1. IrCoTi$_2$Sb$_2$ in P$\bar{4}$m2: PBEsol energy of mixing from TiCoSb and TiIrSb in the F-43m structure 18.80 meV/atom